Calculated properties

Task: estimate the harmonic transition-state theory on RPBE//rev-vdW-DF2 result for the reaction H2O* + F* → HF* + OH* on Ir(211) precovered with 12.8 F per nm² (1.09 nm² cell) (remark: the layer rearranges into a higher form than its reference, and a lower one may exist; an adsorbed state may be short-lived).
Answer: common logarithm of the rate constant of the back reaction in s⁻¹ per site, at 300 °C and unit coverages 13.1

Q: What does harmonic transition-state theory on RPBE//rev-vdW-DF2 give for the reaction SiHCl3* → SiHCl2* + Cl* on Ni/Si-terminated NiSi(010) (axes b < a < c)?
A: The common logarithm of the rate constant of the back reaction in s⁻¹ per site, at 300 °C and unit coverages is 5.8 and the log10 of the reaction probability per incident gas molecule at 300 °C is -8.0.

Task: estimate the harmonic transition-state theory on RPBE//rev-vdW-DF2 result for the reaction MoCp(CO)2* → MoCp(CO)* + CO* on Mo(111) (remark: an adsorbate's ring lies on the surface, and has nearly left its metal; the saddle has no imaginary mode on a rigid slab).
Answer: common logarithm of the rate constant of the back reaction in s⁻¹ per site, at 300 °C and unit coverages 8.0

Q: What does harmonic transition-state theory on rev-vdW-DF2 give for the splitting of adsorbed Ta(NH₂)I₅ into adsorbed Ta(NH)I₅ and one hydrogen adatom on the nitrogen-terminated (101̄1) plane of epsilon-phase TaN (remark: this method missed its lab check on barriers; a pose with a barely broken bond is lower; only an estimate, as no saddle converged)?
A: The common logarithm of the rate constant of the back reaction in s⁻¹ per site, at 300 °C and unit coverages is 4.3.

Task: estimate the harmonic transition-state theory on optB88-vdW//rev-vdW-DF2 result for AlI₂(ads) → AlI(ads) + I(ads) on Al-terminated NiAl(100) (remark: the same calculation in rev-vdW-DF2 missed its lab check on barriers).
Answer: common logarithm of the rate constant of the back reaction in s⁻¹ per site, at 300 °C and unit coverages 6.6

Task: estimate the harmonic transition-state theory on rev-vdW-DF2 result for the bond scission step AlH(CH₃)₂* → Al(CH₃)₂* + H* on the Al/Co-terminated (110) facet of CoAl decorated with Al adatoms at 14.3 nm⁻² (A = 0.91 nm²) (remark: this method missed its lab check on clean surfaces' barriers; an adsorbed state may be short-lived).
Answer: common logarithm of the rate constant of the back reaction in s⁻¹ per site, at 300 °C and unit coverages 12.2

Q: What does harmonic transition-state theory on RPBE//rev-vdW-DF2 give for the reaction Ru(EtCp)(dmpd)* → Ru(EtCp)* + dmpd* on Ru(10-15) (dmpd: 2,4-dimethylpentadienyl) (remark: an adsorbate's ring lies on the surface, and has nearly left its metal)?
A: The common logarithm of the rate constant of the back reaction in s⁻¹ per site, at 300 °C and unit coverages is -5.4.

Task: estimate the harmonic transition-state theory on rev-vdW-DF2 result for Rh(chd)(ads) → Rh(cyclo[CH₂CHCHCHCHCH])(ads) + H(ads) on Rh(100) (chd: 1,3-cyclohexadiene) (remark: this method missed its lab check on barriers; a bond is so stretched that an adsorbate may be little more than its pieces).
Answer: common logarithm of the rate constant of the back reaction in s⁻¹ per site, at 300 °C and unit coverages 0.9